First-principles data

| crystal | space group | functional | first-step mass gain due to S uptake [%] |
|---|---|---|---|
| Ni$_{5}$Pd$_{3}$ | P4/mmm | r2SCAN | 14.0 |
| chalcopyrite-type CuFeSe$_{2}$ | - | r2SCAN | 23.1 |